Calculations on trivalent Si center back-bonded to two Si atoms and one O atom near the Si(001)/Al2O3 interface (0.6 Å into the Si from interface 2, the lower (001) face of Si against Al2O3, total charge 0, reaction: Si• + HF → Si-F + H) with hybrid DFT (HSE06) (remark: one path at one site in one model; the released atom ends up bonded, not free; an end point may not be fully relaxed; not checked against measurements) yield a relative energy of the final state (zero: separated neutral dangling bond and HF gas molecule) of -0.76 eV. Calculations on a Si dangling bond (backed by two Ge and one O) near the interface of HfO2/SiO2 on Si0.75Ge0.25(001) strained to Si (0.4 Å into the Si0.75Ge0.25 from interface 4, the lower (001) face of Si0.75Ge0.25 against SiO2, total charge 0, reaction: Si• + HF → Si-F + H) with hybrid DFT (HSE06) (remark: one path at one site in one model; the released atom ends up bonded, not free; an end point may not be fully relaxed; not checked against measurements) yield a relative energy of the final state (zero: separated neutral dangling bond and HF gas molecule) of -1.76 eV. Calculations on three-coordinated Si bonded to one Ge, one O and one Si near the interface of HfO2/SiO2 on Si0.5Ge0.5(001) biaxially strained to Si (0.4 Å into the Si0.5Ge0.5 from interface 4, the lower (001) face of Si0.5Ge0.5 against SiO2, total charge 0, reaction: among the atoms of Si• + HF, a step that breaks Hf-F and forms Si-F) with hybrid DFT (HSE06) (remark: one path at one site in one model; the products have a lower arrangement; not checked against measurements) yield a relative energy of the final state (zero: separated neutral dangling bond and HF gas molecule) of -0.99 eV.